Crystal; Space group; Case; Method; Remark; Result
gallium zinc oxide (amorphous, 1 Ga per 2 Zn); -; O atom (bonded to 1 Ga and 3 Zn at 1.89 to 2.04 Å), quenched structure 3, no defects; LAK on r²SCAN geometries; "such values missed their lab check; a learned potential made the glass"; ¹⁷O quadrupole coupling C_Q (eQV_zz/h) -2.44 MHz
monoclinic ZrO₂; -; substitutional silicon on the zirconium site adjacent to substitutional silicon on the zirconium site (Si_Zr–Si_Zr), charge +1, spin 1/2, about C1 symmetry, nucleus: Si with 4 O at 1.64 to 1.66 Å, part of the defect, 2.89 Å from the atom with the most spin; DD-PBE0 on HSE06 geometries; -; Voronoi spin population of the atom -0.004 electrons
ZnInGaO₄; R3m; substitutional bromine on the oxygen site (Br_O), ordered model, O site with 1 Ga and 3 Zn neighbors, q = +1, without phonon-carrier scattering, isotropic average; HSE06 (partly with r²SCAN force constants) + T-matrix and Boltzmann transport; "the same calculation in r2SCAN missed its lab check on dopants that give free carriers; the defect's scattering is probably a little low; the real, disordered material conducts heat much less well"; "κ_lat(300 K) at a defect concentration of 1×10¹⁷ cm⁻³ 24.6 W/(m K); phonon thermal conductivity at 300 K and a defect density of 1 × 10¹⁸ cm⁻³ 24.5 W/(m K); lattice thermal conductivity at 300 K for a defect concentration of 1 × 10¹⁹ cm⁻³ 23.3 W/(m K); lattice thermal conductivity (LTC) with 1 × 10^20 defects/cm^3 at T = 300 K 18.8 W/(m K); lattice part of the thermal conductivity at 300 K with 1 × 10²¹ defects per cm³ 11.6 W/(m K)"
aqueous equilibrium [Y(H₂O)₈]³⁺ + C₂H₄O₇P₂⁴⁻ ⇌ [Y(C₂H₄O₇P₂)(H₂O)₄]⁻ + 4 H₂O; -; ligand, in any protonation state: 1-hydroxyethane-1,1-diphosphonate; r²SCAN-D4/SMD//B3LYP-D4 with no outer waters; "the same calculation in ωB97M-V/SMD missed its lab check; the method's mean absolute error on like measurements is 10.1 log units"; binding constant expressed as log10 K at 25 °C 34.9